DFT results

reaction Cu(Cp)* → Cu* + (Cp)* on Cu(111) by harmonic transition-state theory on r²SCAN+rVV10//rev-vdW-DF2 (remark: the same calculation in rev-vdW-DF2 missed its lab check on barriers) => log10 of the forward rate constant in s⁻¹ (200 °C) 7.6, log10 of the forward rate constant in s⁻¹ (300 °C) 8.4, log10 of the forward rate constant in s⁻¹ (400 °C) 9.0, log10 of the backward rate constant in s⁻¹ (300 °C, per site at unit coverages) 9.6
reaction Ir(C2H4)(Cp)* → Ir(Cp)* + C2H4* on Ir(211) by harmonic transition-state theory on RPBE//rev-vdW-DF2 (remark: an adsorbate's ring lies on the surface, and has nearly left its metal) => log10 of the forward rate constant in s⁻¹ (200 °C) 11.0, log10 of the forward rate constant in s⁻¹ (300 °C) 11.5, log10 of the forward rate constant in s⁻¹ (400 °C) 11.8
elementary step H2* + Br* ⟶ HBr* + H* on Br-precovered Mo(321) at 7.2 Br per nm², supercell area of 1.11 nm² by harmonic transition-state theory on rev-vdW-DF2 (remark: this method missed its lab check on clean surfaces' barriers; the barrier may be too high, as the path starts above the reactants' lowest state; the layer rearranges into a higher form than its reference, and a lower one may exist; only an estimate, as no saddle converged) => log10 of the forward rate constant in s⁻¹ (200 °C, per site at unit coverages) -13.2, log10 of the forward rate constant in s⁻¹ (300 °C, per site at unit coverages) -8.6, log10 of the forward rate constant in s⁻¹ (400 °C, per site at unit coverages) -5.4, log10 of the backward rate constant in s⁻¹ (300 °C, per site at unit coverages) -1.6
the reaction SiH2OH* → SiHOH* + H* on Ru(10-11) by harmonic transition-state theory on rev-vdW-DF2 (remark: this method missed its lab check on barriers) => log10 of the forward rate constant in s⁻¹ (200 °C) 12.8, log10 of the forward rate constant in s⁻¹ (300 °C) 12.8, log10 of the forward rate constant in s⁻¹ (400 °C) 12.8, log10 of the backward rate constant in s⁻¹ (300 °C, per site at unit coverages) 9.9
decomposition of adsorbed CHC(O)O to adsorbed CO2 and adsorbed CH on the Pt(111) surface by harmonic transition-state theory on optB88-vdW//rev-vdW-DF2 (remark: the same calculation in rev-vdW-DF2 missed its lab check on barriers) => log10 of the forward rate constant in s⁻¹ (200 °C) 6.5, log10 of the forward rate constant in s⁻¹ (300 °C) 7.8, log10 of the forward rate constant in s⁻¹ (400 °C) 8.7, log10 of the backward rate constant in s⁻¹ (300 °C, per site at unit coverages) -4.6
elementary step *CH3CH2I → *C2H5 + *I on Rh(111) in the presence of 1.9 adsorbed MeCp per nm², supercell area of 1.57 nm² by harmonic transition-state theory on RPBE//rev-vdW-DF2 (remark: the reactant is unbound in this method, so this means little) => log10 of the forward rate constant in s⁻¹ (200 °C) 8.1, log10 of the forward rate constant in s⁻¹ (300 °C) 9.0, log10 of the forward rate constant in s⁻¹ (400 °C) 9.6
reaction Ta(NH2)Cp(CO)2* → Ta(NH2)Cp(CO)* + CO* on N-terminated ε-TaN(10-11) by harmonic transition-state theory on optB88-vdW//rev-vdW-DF2 (remark: the same calculation in rev-vdW-DF2 missed its lab check on barriers) => log10 of the forward rate constant in s⁻¹ (200 °C) 9.6, log10 of the forward rate constant in s⁻¹ (300 °C) 10.2, log10 of the forward rate constant in s⁻¹ (400 °C) 10.6, log10 of the backward rate constant in s⁻¹ (300 °C, per site at unit coverages) 6.0
reaction Ni(iPr-dad)2* → Ni(iPr-dad)* + iPr-dad* on Ni/Si-terminated NiSi(111) precovered with 3.9 I per nm², 1.54 nm² cell, iPr-dad: 1,4-diisopropyl-1,4-diazabutadiene by harmonic transition-state theory on r²SCAN+rVV10//rev-vdW-DF2 (remark: the same calculation in rev-vdW-DF2 missed its lab check on clean surfaces' barriers; a lower path may have been missed; may be too fast, as any rise to the separated fragments isn't counted) => log10 of the forward rate constant in s⁻¹ (200 °C) 6.1, log10 of the forward rate constant in s⁻¹ (300 °C) 7.3, log10 of the forward rate constant in s⁻¹ (400 °C) 8.0
SiH3Cl* dissociation into SiH3* and Cl* on Si-terminated CoSi2(111) with 5.4 preadsorbed Co atoms per nm², supercell area of 1.12 nm² by harmonic transition-state theory on RPBE//rev-vdW-DF2 (remark: an adsorbed state may be short-lived; it may split as it lands; the barrier may be too low, as DFT didn't follow the whole path) => log10 of the forward rate constant in s⁻¹ (200 °C) 6.8, log10 of the forward rate constant in s⁻¹ (300 °C) 7.7, log10 of the forward rate constant in s⁻¹ (400 °C) 8.4
transformation of surface-bound Hf(NH3)Cl2 into surface-bound Hf(HCl)(NH2)Cl on the hafnium/nitrogen-terminated (100) face of HfN by harmonic transition-state theory on optB88-vdW//rev-vdW-DF2 (remark: the same calculation in rev-vdW-DF2 missed its lab check on barriers; only an estimate, as no saddle converged) => log10 of the forward rate constant in s⁻¹ (200 °C) -3.0, log10 of the forward rate constant in s⁻¹ (300 °C) -0.2, log10 of the forward rate constant in s⁻¹ (400 °C) 1.8, log10 of the backward rate constant in s⁻¹ (300 °C) 12.3
fragmentation of surface-bound AlCp(CH3CH(CH2)CH3)2 into Al(CH3CH(CH2)CH3)2 and cyclopentadienyl adsorbates on the aluminum/ruthenium-terminated (110) facet of RuAl by harmonic transition-state theory on rev-vdW-DF2 (remark: this method missed its lab check on barriers; an adsorbate's ring lies on the surface, and has nearly left its metal) => log10 of the forward rate constant in s⁻¹ (200 °C) 10.2, log10 of the forward rate constant in s⁻¹ (300 °C) 10.9, log10 of the forward rate constant in s⁻¹ (400 °C) 11.5
the reaction SiH3CH3* → SiH2CH3* + H* on Co/Si-terminated CoSi(100) precovered with 6.8 CH3 per nm², 1.17 nm² cell by harmonic transition-state theory on r²SCAN+rVV10//rev-vdW-DF2 (remark: the same calculation in rev-vdW-DF2 missed its lab check on clean surfaces' barriers; the layer rearranges into a higher form than its reference, and a lower one may exist; the slab's lower magnetic state isn't used) => log10 of the forward rate constant in s⁻¹ (200 °C) 11.7, log10 of the forward rate constant in s⁻¹ (300 °C) 12.1, log10 of the forward rate constant in s⁻¹ (400 °C) 12.4, log10 of the backward rate constant in s⁻¹ (300 °C, per site at unit coverages) 9.1
elementary step Si2H6* + Cl* → SiH3SiH2* + HCl* on TiSi(210) with Si termination (b < c < a setting) by harmonic transition-state theory on optB88-vdW//rev-vdW-DF2 (remark: the same calculation in rev-vdW-DF2 missed its lab check on barriers; an adsorbate has partly split; only an estimate, as no saddle converged) => log10 of the forward rate constant in s⁻¹ (200 °C, per site at unit coverages) -0.5, log10 of the forward rate constant in s⁻¹ (300 °C, per site at unit coverages) 1.8, log10 of the forward rate constant in s⁻¹ (400 °C, per site at unit coverages) 3.4
reaction Sc(cyclo[CCHCHCHCH])Cp2* → ScCp2* + cyclo[CCHCHCHCH]* on Al/Sc-terminated Al3Sc(111) by harmonic transition-state theory on r²SCAN+rVV10//rev-vdW-DF2 (remark: the same calculation in rev-vdW-DF2 missed its lab check on barriers; the surface itself rearranges; an adsorbate's ring lies on the surface, and has nearly left its metal) => log10 of the forward rate constant in s⁻¹ (200 °C) 4.2, log10 of the forward rate constant in s⁻¹ (300 °C) 5.6, log10 of the forward rate constant in s⁻¹ (400 °C) 6.6
reaction Ru(chd)(CO)3* → Ru(cyclo[CH2CHCHCHCHCH])(CO)3* + H* on Ru/Si-terminated CsCl-type RuSi(110), chd: 1,3-cyclohexadiene by harmonic transition-state theory on RPBE//rev-vdW-DF2 (remark: the barrier may be too low, as DFT didn't follow the whole path; the barrier may be far too high, as the path may not begin at the reactant's lowest pose; the reactant is unbound in this method, so this means little) => log10 of the forward rate constant in s⁻¹ (200 °C) 2.6, log10 of the forward rate constant in s⁻¹ (300 °C) 4.8
reaction Al(N(CH3)2)Cl2* → AlCl2* + N(CH3)2* on Al/Cu-terminated η2-CuAl(001) (axes b < c < a) by harmonic transition-state theory on rev-vdW-DF2 (remark: this method missed its lab check on barriers) => log10 of the forward rate constant in s⁻¹ (200 °C) 1.6, log10 of the forward rate constant in s⁻¹ (300 °C) 3.7, log10 of the forward rate constant in s⁻¹ (400 °C) 5.3, log10 of the backward rate constant in s⁻¹ (300 °C, per site at unit coverages) 8.8, log10 of the reaction probability per collision from the gas (300 °C) 0.0